First-principles data

crystal, space group, case, method, remark, result
wurtzite GaN, P63mc, "Li on Ga's site next to Mn on Ga's site, charge 0, Cs symmetry, local vibrational mode: the 7th highest of 7, in a phonon gap", r2SCAN, "its lab check passed, but had no case like this", harmonic isotope shift for ⁷Li → ⁶Li substitution at the defect Li site 25.3 cm-1
hexagonal La2O3, P-3m1, "interstitial O next to interstitial O, charge -2, at a 6-fold site of O, C1 symmetry, local vibrational mode: the highest of 6, mainly a stretch of O-O", r2SCAN, "its lab check passed, but had no case like this", change in harmonic vibrational wavenumber when oxygen-18 replaces both oxygen-16 atoms of the defect -25.5 cm-1; harmonic ¹⁶O → ¹⁸O isotope shift for an O atom 1.46 Å from the defect O atom -26.4 cm-1
aluminum arsenide (AlAs), -, "pair made of an O substitutional on As and a Si substitutional on Al, charge 0, C3v symmetry, local vibrational mode: the 8th highest of 8, 2-fold degenerate, in a phonon gap", r2SCAN, "its lab check passed, but had no case like this", Δω_harm (¹⁶O → ¹⁸O at the defect O) -1.9 cm-1
2H-molybdenum disulfide, -, "pair made of a C substitutional on S and a Ti substitutional on Mo, 2H polytype, at the measured lattice, charge 0, Cs symmetry, local vibrational mode: the highest of 3", r2SCAN, -, change in harmonic wavenumber when the defect's carbon-12 atom is replaced by carbon-13 -23.2 cm-1
C-type yttrium oxide, -, "pair made of a N substitutional on O and a Si substitutional on Y, charge +2, C1 symmetry, local vibrational mode: the highest of 5, shared by the defect's Si and N", r2SCAN, "its lab check passed, but had no case like this", ²⁸Si→³⁰Si isotope shift of the harmonic frequency for the defect's Si atom -9.3 cm-1; harmonic wavenumber shift Δν for ¹⁵N-for-¹⁴N substitution at the defect's nitrogen atom -16.6 cm-1; change in harmonic vibrational frequency on ¹⁸O labelling of one ¹⁶O lying 1.67 Å from the Si of the defect -1.5 cm-1
monoclinic HfO2, P21/c, "Ti on Hf's site next to interstitial H, charge 0, C1 symmetry, local vibrational mode: the highest of 3, mainly a stretch of O-H", r2SCAN, "rough, as the stretch pulls hard on its neighbours", "Δω_harm (H→D at the defect) -908.9 cm-1; ν(H)/ν(D) (harmonic, H → D at the defect) 1.374; change in harmonic vibrational frequency on ¹⁸O labelling of one ¹⁶O lying 0.98 Å from the H of the defect -10.8 cm-1"
monoclinic zirconia, -, "pair made of a Hf substitutional on Zr and a N substitutional on O, charge +4, at a 3-fold site of O, C1 symmetry, local vibrational mode: the 2nd highest of 2, an asymmetric O-N-O stretch", r2SCAN, "its lab check passed, but had no case like this", harmonic wavenumber shift Δν for ¹⁵N-for-¹⁴N substitution at the defect's nitrogen atom -18.8 cm-1
germanium (Ge), -, "pair made of an interstitial F atom and an interstitial O atom, at the measured lattice, charge -1, Cs symmetry, local vibrational mode: the 2nd highest of 2", r2SCAN, the cell may be too small, Δω_harm (¹⁶O → ¹⁸O at the defect O) -18.6 cm-1
4H-SiC, P63mc, "Si on C's site next to vanadium (V, which isn't a vacancy) on Si's site, 4H polytype, charge +3, Cs symmetry, local vibrational mode: the 3rd highest of 4, mostly of atoms other than the defect's Si, in a phonon gap", r2SCAN, "its lab check passed, but had no case like this", ²⁸Si→³⁰Si isotope shift of the harmonic frequency for the defect's Si atom -0.7 cm-1; ¹²C→¹³C isotope shift of the harmonic frequency for one C atom 1.92 Å from the defect's Si -8.7 cm-1
gallium phosphide (GaP), -, "pair made of a N substitutional on P and an O substitutional on P, charge 0, Cs symmetry, local vibrational mode: the 4th highest of 5", r2SCAN, -, Δω_harm (¹⁶O → ¹⁸O at the defect O) -21.4 cm-1